DFT results

[PBEsol] MnPtS2 [R-3m], spins ferromagnetic: average volume per atom = 15 A^3/atom
[r2SCAN] Ba2TlSbO6 [P4/mmm, No. 123], ordered P4/mmm structure with 33% unlike-atom pairs: ΔE relative to the Fm-3m configuration = 69.00 meV/atom
[PBEsol] PbBi2O6 [P-31m]: me* = 0.37 mₑ
[r2SCAN] Sr5CaLi4 [P4/mmm], on the lattice of Sr5CaMg4: DOS near EF (about ±0.2 eV) = 0.983 states/eV per atom
[r2SCAN] In3GaTa4O16 [C2]: orientationally averaged effective hole mass (harmonic average) = 2.222 mₑ
[PET-MAD-S 1.6 (machine-learned potential)] Al13P2 [R-3m, No. 166]: E_form = 0.1 eV atom⁻¹
[PBEsol] CaRhCoP2 [I-4m2, No. 119], at a pressure of 4 GPa: DOS near EF (about ±0.2 eV) = 0.631 states/eV per atom, spin polarization near the Fermi level = 7.17 %, highest spin magnetic moment among all atomic sites = 0.312 Bohr magnetons
[HSE06] Sn2FeTe2F2 [P-4m2] (remark: doubtful: the cell isn't fully relaxed): E_form = -1.0 eV atom⁻¹
[r2SCAN] Rh3IrAl4 [P4/mmm, No. 123]: bulk modulus B0 = 223 GPa
[BEEF-vdW] SnTa2Se4 [C2/m, No. 12]: DOS near EF (about ±0.2 eV) = 0.421 states/eV per atom
[PBE0] C2H4FNO [P-1]: theoretical minimum direct energy gap = 7.338 eV
[optB88-vdW] Ti2AlC MAX phase: E_form = -0.8 eV atom⁻¹
[HSE06] Cr3C2 [Cmcm], -1.2% uniaxial strain along [010]: DOS near EF (about ±0.2 eV) = 0.421 states/eV per atom, strain energy = 1.880 meV/atom, stress along the uniaxial loading direction (positive for tension) = -5.659 GPa
[HSE06] CdSbSe2Cl [C2/m, No. 12]: theoretical minimum direct energy gap = 1.859 eV, shear modulus (VRH average) = 14.11 GPa, Young's modulus (Voigt–Reuss–Hill average) = 35.10 GPa, polycrystalline Poisson's ratio ν (Hill average) = 0.244, aggregate compressional wave velocity VP = 2.843 km/s, S-wave velocity of the polycrystalline material = 1.655 km/s
[PBEsol] Ba2Pd6GaAs [R-3m, No. 166], under uniaxial strain of -1.5% in the [0001] direction: average volume per atom = 21 A^3/atom
[rev-vdW-DF2] WSeTe [P63mc, No. 186], lattice parameters set to ReSeTe values (remark: doubtful: it relaxed to a cell whose proportions differ from the given one's by over 8%): theoretical minimum direct energy gap = 1.411 eV
[MACE-MPA-0 (machine-learned potential)] ZrRuCoGe [P42/mmc, No. 131]: ΔE relative to the F-43m configuration = 0.768 meV/atom
[PBEsol] ZrSiC2 [P3m1, No. 156]: me* = 0.30 mₑ
[r2SCAN+rVV10] Ni6TeSe7 [Cm, No. 8]: crystal density = 6.933 g/cc, mean NN distance = 2.340 Å, unit-cell parameter a = 22.46 Å, unit-cell parameter b = 3.576 Å, unit cell dimension c = 6.179 Å, conventional-cell β = 94.80 deg
[r2SCAN] KGaGeO4 [I-4, No. 82], under uniaxial strain of -2% in the [110] direction: strain energy = 1.473 meV/atom, stress along the uniaxial loading direction (positive for tension) = -1.285 GPa
[WC] MnPtNiAl [F-43m, No. 216], at a pressure of 4 GPa: DOS near EF (about ±0.2 eV) = 0.599 states/eV per atom, mean carrier speed at the Fermi energy = 4.760 10⁵ m/s, spin polarization near the Fermi level = -29.58 %, highest spin magnetic moment among all atomic sites = 3.439 Bohr magnetons
[AM05] AuCu3 [Pmm2]: E_form = 0.0 eV atom⁻¹; vs observed: AuCu3 (phase not stated): formation enthalpy -6.84 kcal/mol (298.15 K)
[PBEsol] Y2MoO6 [Ccce, No. 68]: theoretical bandgap = 2.3 eV
[r2SCAN] Ti4Si2SnPb [P2/m, No. 10]: DOS near EF (about ±0.2 eV) = 0.630 states/eV per atom